First-principles data

At the r2SCAN+rVV10 level, AgUBr5 in C2/c shows an opposite-spin valence band edge below the VBM of 0.73 eV and an energy of the other spin channel's band edge above the conduction band minimum of 0.78 eV.